Simulation summary

Formula & Symmetry & System & Theory & Remark & Structural energy difference relative to the P3m1 form [meV/atom] \\
\hline
perovskite LaScO$_3$ & - & - & PW91 & doubtful: it includes the strain energy of another functional's geometry & -212.8 \\
2H-SiC & - & initial structure: wurtzite & PET-OMat-S (machine-learned potential) & - & 5.93 \\
tetragonal ordered ZnS$_{0.5}$Se$_{0.5}$ & P$\bar{4}$m2 & - & DFT-PBE & - & -5.93 \\
tetragonal LiSbS$_2$ & P4/mmm & - & DFT-r2SCAN & - & -56.50 \\